Calculated properties

Formula	Case	Functional	Remark	Result
Rh(111) at a terrace loading of 1.0 F/nm²	etch step *RhF2 + *F → RhF3(g) (the Rh is an adatom, and takes F from the terrace), surface area of 0.99 nm² per cell	transition-state theory on RPBE//r2SCAN+rVV10	not checked against measurements; a higher saddle may lie on the way; its electronic state is in doubt; r2SCAN+rVV10's magnetism here may be an artefact; the products lie above the transition state	log10 of the rate constant of crossing the barrier in s⁻¹ (25 °C) 6.3; log10 of the rate constant of crossing the barrier in s⁻¹ (250 °C) 9.2; log10 of the rate constant of crossing the barrier in s⁻¹ (600 °C) 10.8
the reactant complex of the gas-phase ligand exchange Ta(CH3)3Cl2 + BH3 → TaH(CH3)3Cl + BH2Cl	singlet	ωB97X-D3(BJ)	-	B-Cl distance (bond that the reaction forms) 3.50 Å; B-Cl Mayer bond order (bond that the reaction forms) 0.00
an isolated pair of neutral Al atoms	lowest electronic state found, head-on collision, by centre-of-mass energy	scalar-relativistic CCSD(T)	not checked against measurements	distance of closest approach (at 1 eV) 1.877 Å; distance of closest approach (at 3 eV) 1.735 Å; distance of closest approach (at 10 eV) 1.469 Å; distance of closest approach (at 30 eV) 1.134 Å; distance of closest approach (at 100 eV) 0.812 Å; distance of closest approach (at 300 eV) 0.595 Å
SiCl2CH3* → CH3* + SiCl2* on Co/Si-terminated CoSi(100)	-	rev-vdW-DF2	not checked against measurements	reaction energy (each species adsorbed separately) 0.40 eV